Calculated properties

RbKTe<sub>2</sub> (Pmc2<sub>1</sub>) by r2SCAN+rVV10 -> formation enthalpy -1.02 eV atom⁻¹
mercury cadmium gold telluride Hg7Cd24AuTe32 (P-43m, No. 215) by r2SCAN+rVV10 -> net magnetic moment μ 0.00 μB/atom
TlNi<sub>3</sub>O<sub>6</sub> (C2/m) by DFT (r2SCAN) -> B<sub>0</sub> 117 GPa
Hf3Zn3N (Fd-3m) by DFT (r2SCAN) -> volume per atom 15.2 Å³ per atom
Ga<sub>3</sub>SiCN<sub>3</sub>(0 0 1) surface (Pm) by DFT (r2SCAN) (remark: may be polar) -> E<sub>surf</sub> 2.17 J m-2
SrIr<sub>2</sub>Ga<sub>3</sub> (P6/mmm) by DFT (r2SCAN) -> net magnetic moment μ 0.00 μB/atom
Ni<sub>7</sub>Ru (Fm-3m) by DFT (r2SCAN) -> volume per atom 11.1 Å³ per atom
NaY18Cu5Si6S42 (R3), (11-20) surface by DFT (r2SCAN) -> E<sub>surf</sub> 0.69 J m-2
Bi<sub>2</sub>ZnO<sub>5</sub> (Pbca) by hybrid DFT (HSE06) -> calculated minimum direct energy gap 1.40 eV
stannite CuZn2GaSe4 (I-42m) by the study of doping limits (r2SCAN, against HSE06's band edges) -> n-type pinning energy below the CBM 0.54 eV, p-type pinning level E<sub>pin</sub> − E<sub>VBM</sub> 0.25 eV, larger of the n-type and p-type doping limits 0.54 eV
Zr4MnBi2 (I4/mcm) by DFT (r2SCAN) -> modulus of rigidity (G) 48 GPa, tensile modulus 118 GPa
Rb<sub>2</sub>EuF<sub>5</sub> (Pnma) by DFT (r2SCAN) -> formation enthalpy -3.50 eV atom⁻¹
KAgZrS<sub>3</sub> (Cmcm), neutral sulfur-site vacancy (VS), S-rich limit by r2SCAN+rVV10 -> formation energy 1.74 eV
YCu<sub>2</sub>(0 1 1) surface (Imma) by DFT (r2SCAN) -> WF 3.02 eV
Y<sub>16</sub>Ru<sub>15</sub>SbO<sub>48</sub> (P-1) by DFT (r2SCAN) -> ρ<sub>calc</sub> 6.91 g/cm^3, decomposition energy ΔE<sub>d</sub> (compound minus competing phases) 99 meV/atom, cohesive energy 6.18 eV atom⁻¹, total density of states (TDOS) at E<sub>F</sub> 0.22 per eV per atom
zinc-blende ZnS (F-43m) by DFT (r2SCAN) -> electron DOS mass 0.20 m₀, valence-band DOS effective mass 2.22 m₀, minimum energy separation to the next conduction band for states near the CBM 4.00 eV, minimum directional electron effective mass 0.20 m₀, effective electron mass m<sub>n</sub>* in the direction of largest mass 0.20 m₀, absolute CBM offset between spin channels 0.00 eV; vs observed: electron mass 0.34 m_e (zincblende, average mass at zone centre)
alpha-Li2IrO3 (C2/m) by DFT (r2SCAN) -> volume per atom 8.9 Å³ per atom
Sc5O2 (R-3m) by DFT (r2SCAN) -> formation enthalpy -1.81 eV atom⁻¹
BaEr<sub>2</sub>Te<sub>4</sub> (Pnma) by r2SCAN+rVV10 -> formation enthalpy -1.82 eV atom⁻¹
PdSn<sub>2</sub> (Pnnm) by DFT (r2SCAN) -> modulus of rigidity (G) 30 GPa, tensile modulus 80 GPa
Y<sub>3</sub>CoO<sub>6</sub> (Cmc2<sub>1</sub>) by hybrid DFT (HSE06) -> calculated band gap 3.32 eV
Sb3AsTe6 (R3m) by r2SCAN+rVV10 -> net magnetic moment μ 0.00 μB/atom
Pt2AuH2 (I4/mmm) by DFT (r2SCAN) -> formation enthalpy 0.12 eV atom⁻¹
Mg<sub>3</sub>BN<sub>3</sub> (P4/mmm), substitutional silicon impurity at the nitrogen site (SiN) by r2SCAN, against HSE06's band edges -> E<sub>C</sub> − E<sub>D</sub> 0.07 eV, depth of the defect's deepest level from the nearer band edge 0.07 eV
HgThN (P4/nmm) by DFT (r2SCAN) -> ρ<sub>calc</sub> 11.10 g/cm^3, decomposition energy ΔE<sub>d</sub> (compound minus competing phases) -51 meV/atom, cohesive energy 5.03 eV atom⁻¹, total density of states (TDOS) at E<sub>F</sub> 0.47 per eV per atom
La3B6C2N (C2/m) by DFT (r2SCAN) -> B<sub>0</sub> 146 GPa
BaSr<sub>4</sub>O<sub>5</sub> (C2/m) by DFT (r2SCAN) -> elongation of the equilibrium crystal shape 1.01, Wulff shape flatness 1.003, surface area fraction of the dominant form on the equilibrium crystal shape 67 %, weighted surface energy of the Wulff shape 0.55 J m-2, E<sub>f</sub> of a 5 nm nanoparticle -2.823 eV atom⁻¹, sphericity of the Wulff shape 0.81
Hf<sub>4</sub>BN<sub>3</sub>(01-18) surface (R-3m) by r2SCAN+rVV10 -> E<sub>surf</sub> 1.89 J m-2
SrSi<sub>2</sub> (P-3m1) by r2SCAN+rVV10 -> elongation of the equilibrium crystal shape 1.23, Wulff shape flatness 1, surface area fraction of the dominant form on the equilibrium crystal shape 25 %, weighted surface energy of the Wulff shape 0.787 J m-2, E<sub>f</sub> of a 5 nm nanoparticle -0.296 eV atom⁻¹, sphericity of the Wulff shape 0.95
YPt<sub>2</sub>Zn<sub>9</sub>(1 1 0) surface (I4<sub>1</sub>/amd) by DFT (r2SCAN) -> E<sub>surf</sub> 1.14 J m-2
HgCd<sub>2</sub> (I4/mmm) by DFT (r2SCAN) -> elongation of the equilibrium crystal shape 1.6, Wulff shape flatness 1, surface area fraction of the dominant form on the equilibrium crystal shape 66 %, weighted surface energy of the Wulff shape 0.41 J m-2, E<sub>f</sub> of a 5 nm nanoparticle 0.078 eV atom⁻¹, sphericity of the Wulff shape 0.86
orpiment (As<sub>2</sub>S<sub>3</sub>) (P2<sub>1</sub>/c) by r2SCAN+D4 -> energy of exfoliation 16.3 meV Å⁻², IP of the freestanding monolayer 6.147 eV, areal magnetization of an isolated monolayer 0 μB per nm², calculated monolayer E<sub>g</sub>,dir − E<sub>g</sub> 0.17 eV, calculated bulk-to-monolayer band-gap widening 0.43 eV